InGaZnO₄ in a low-density amorphous state at 5.24 g/cm³, O atom (bonded to 2 In and 1 Ga; 2.98 Å from the defect) at an O vacancy holding one H (charge +1; as H on metal; the missing O was bonded to 2 Ga and 1 Zn; nearest metals Ga at 1.8 Å, Ga at 2.1 Å, Zn at 2.7 Å, In at 3.6 Å and In at 3.9 Å) / LAK on r2SCAN geometries (remark: such values missed their lab check; a learned potential made the glass) / ¹⁷O quadrupolar coupling constant C_Q: 3.94 MHz
a-InGaZnO (In:Ga:Zn = 1:1:4), O atom (bonded to 1 In and 2 Zn at 1.97 to 2.05 Å), defect-free quenched configuration #1 / HSE06 on r2SCAN geometries (remark: such values missed their lab check; a learned potential made the glass) / ¹⁷O quadrupolar coupling constant C_Q: 6.34 MHz
a-InGaZnO (In:Ga:Zn = 1:1:2), O atom (bonded to 1 Ga and 3 Zn; 2.71 Å from the defect) at interstitial H (charge -1; as a hydroxyl; nearest metals Zn at 2.3 Å, Zn at 2.4 Å, In at 2.5 Å, Ga at 2.6 Å and Ga at 2.8 Å) / LAK on r2SCAN geometries (remark: such values missed their lab check; a learned potential made the glass; it may ionize in a larger cell; metals trap two of the electrons, and in HSE06 such forms are almost never as stable as charge +1) / ¹⁷O quadrupolar coupling constant C_Q: -2.79 MHz
a-InGaZnO (In:Ga:Zn = 3:1:2), O atom (bonded to 2 In, 1 Ga and 1 Zn at 2.05 to 2.17 Å), defect-free quenched configuration #5 / r2SCAN with semicore states (remark: such values missed their lab check; a learned potential made the glass) / ¹⁷O quadrupolar coupling constant C_Q: 2.62 MHz
amorphous In-Ga-Zn oxide (In:Ga:Zn = 4:2:3), O atom (bonded to 2 In, 1 Ga and 1 Zn at 1.83 to 2.35 Å), defect-free, quenched sample 3 / LAK on r2SCAN geometries (remark: such values missed their lab check; a learned potential made the glass) / ¹⁷O quadrupolar coupling constant C_Q: -2.14 MHz
amorphous In-Ga-Zn oxide (In:Ga:Zn = 2:1:1), O atom (bonded to 1 In, 1 Ga and 1 Zn at 1.87 to 2.13 Å), defect-free, quenched sample 1 / r2SCAN with semicore states (remark: such values missed their lab check; a learned potential made the glass) / ¹⁷O quadrupolar coupling constant C_Q: 4.89 MHz
amorphous In-Zn-O with In:Zn = 1:2, O atom (bonded to 1 In and 3 Zn; 3.10 Å from the defect) at an O vacancy (charge 0; the missing O was bonded to 1 In and 3 Zn; nearest metals In at 1.9 Å, Zn at 2.0 Å, Zn at 2.5 Å, Zn at 2.6 Å and Zn at 3.3 Å) / LAK on r2SCAN geometries (remark: such values missed their lab check; a learned potential made the glass; the structure isn't a minimum in HSE06; includes a lasting rearrangement of the glass) / ¹⁷O quadrupolar coupling constant C_Q: 2.67 MHz
amorphous Ga₂O₃, O atom (bonded to 3 Ga; 3.99 Å from the defect) at an O vacancy (charge 0; the missing O was bonded to 3 Ga; nearest metals Ga at 1.6 Å, Ga at 1.6 Å, Ga at 1.9 Å, Ga at 3.4 Å and Ga at 3.5 Å) / HSE06 on r2SCAN geometries (remark: such values missed their lab check; a learned potential made the glass; the sign means little, as η is near 1) / ¹⁷O quadrupolar coupling constant C_Q: 2.77 MHz
a-InGaZnO (In:Ga:Zn = 3:1:1), O atom (bonded to 4 In; 3.76 Å from the defect) at an O vacancy (charge 0; the missing O was bonded to 3 In; nearest metals In at 1.7 Å, In at 2.0 Å, In at 2.6 Å, Zn at 3.3 Å and In at 3.6 Å) / HSE06 on r2SCAN geometries (remark: such values missed their lab check; a learned potential made the glass) / ¹⁷O quadrupolar coupling constant C_Q: -2.66 MHz